DFT results

| formula | method | result |
|---|---|---|
| cyclo[CCCH2CH2CCCHCH]* → CCH2CH2CCCHCHC* on Ru(0001) | harmonic transition-state theory on RPBE//rev-vdW-DF2 | log10 k_f(200 °C) in s⁻¹ 7.6; log10 k_f(300 °C) in s⁻¹ 8.6; log10 k_f(400 °C) in s⁻¹ 9.2; lg(k_rev/s⁻¹) at 300 °C 0.5 |
| reaction CH2CH(CH)O* + O* → CH2CH(C)O* + OH* on the Mo(111) surface | harmonic transition-state theory on RPBE//rev-vdW-DF2 | base-10 logarithm of the per-site forward rate constant in s⁻¹ at 200 °C and unit coverages 3.5; base-10 logarithm of the per-site forward rate constant in s⁻¹ at 300 °C and unit coverages 5.2; base-10 logarithm of the per-site forward rate constant in s⁻¹ at 400 °C and unit coverages 6.4; log10 of the reverse reaction rate per site in s⁻¹ at unit coverages and 300 °C 3.1 |